Calculations on tetragonal CrPt [P4/mmm] with DFT (LDA) (remark: not the ground state; doubtful) yield a formation enthalpy of -0.14 eV/atom.
With DFT-PBEsol, we obtain for trigonal Sn5Si2C [P3m1] (at p = 4 GPa) (remark: without LO-TO splitting) a highest Γ-point phonon frequency of 706 cm⁻¹.